First-principles data

[GGA-PBEsol] ordered Sc0.5In0.5N (space group P4/nmm), Vac_Sc^{×} defect, 32-atom cell (remark: doubtful): net spin magnetization integrated over the cell = 1.034 μ_B, largest atomic spin magnetic moment = 0.137 μ_B
[GGA-PBEsol] TiO2 (space group P6222), Al_Ti defect, 1 in 9: net spin magnetization integrated over the cell = 1 μ_B, largest atomic spin magnetic moment = 0.137 μ_B
[vdW-DF2] ScInGa2O6 (space group R3), Hg_In defect, 1 in 4: net spin magnetization integrated over the cell = 1 μ_B, largest atomic spin magnetic moment = 0.133 μ_B
[GGA-PBE] ordered Sn0.3Ge0.3Si0.4 (space group Cm), Vac_Sn^{×} defect (next to 3 Ge and 1 Si), 30-atom cell: net spin magnetization integrated over the cell = 0.001 μ_B, largest atomic spin magnetic moment = 0.000 μ_B
[GGA-PBEsol] TlCl (space group Cmcm), Te_Cl defect, 1 in 12: net spin magnetization integrated over the cell = 0.965 μ_B, largest atomic spin magnetic moment = 0.319 μ_B
[r²SCAN] ordered Ga0.25In0.75N (space group P3m1), C_N defect (site 3 of 4), 25% C (remark: doubtful): net spin magnetization integrated over the cell = 0.268 μ_B, largest atomic spin magnetic moment = 0.130 μ_B
[RPBE] In4Ga3AlN8 (space group P-4), neutral Ga vacancy (site 2 of 2), 32-atom cell: net spin magnetization integrated over the cell = 1.023 μ_B, largest atomic spin magnetic moment = 0.107 μ_B
[SCAN] 2H-MoS2 (space group P63/mmc), Bi_S defect, under +3.6% of biaxial strain in the (0001) plane, 1 in 16 (remark: doubtful: the moment doesn't fit the electron count, so bands are partly filled on this k-mesh): net spin magnetization integrated over the cell = 0.812 μ_B, largest atomic spin magnetic moment = 0.187 μ_B
[SCAN] Mg2SnSiN4 (space group C2), Bi_Sn defect, 1 in 4: net spin magnetization integrated over the cell = 1 μ_B, largest atomic spin magnetic moment = 0.241 μ_B
[DFT-LDA] PdCrO2 (space group C2/m), B_i^{×} defect, 32-atom cell: net spin magnetization integrated over the cell = 0.045 μ_B, largest atomic spin magnetic moment = 1.951 μ_B
[rev-vdW-DF2] ordered W0.5Mo0.5S2 (space group Pmmn), Al_Mo defect, 12.5% Al (remark: doubtful: the moment doesn't fit the electron count, so bands are partly filled on this k-mesh): net spin magnetization integrated over the cell = 0.897 μ_B, largest atomic spin magnetic moment = 0.205 μ_B
[PBE+D3] In2AlN3 (space group Cm), neutral N vacancy (site 4 of 6), 24-atom cell (remark: doubtful): net spin magnetization integrated over the cell = 0.025 μ_B, largest atomic spin magnetic moment = 0.002 μ_B